With r²SCAN, we obtain for an H that isn't a hydroxyl's at an O vacancy holding one H (charge 0; with one electron trapped on metals) in low-density non-crystalline InGaZnO4 (mass density 5.24 g/cm³) (remark: not checked against measurements; a learned potential made the glass; such forms are almost never the stable ones; some sites may ionize in a larger cell; some sites aren't minima in HSE06; some sites have a separate and much higher structure than the next lower charge's) a ¹H isotropic hyperfine coupling a_iso averaged over 29 sites of 60 MHz, an isotropic part of the hydrogen-1 hyperfine tensor (lowest of 29 sites) of 5.0 MHz, a maximum isotropic ¹H hyperfine coupling constant over 29 sites of 352 MHz, a 1σ(A_iso) for ¹H over 29 sites of 69 MHz, a ¹H A_iso, averaged over the 4 sites where it is bonded to 1 Ga of 34 MHz and a ¹H A_iso, averaged over the 3 sites where it is bonded to 2 Ga of 60 MHz.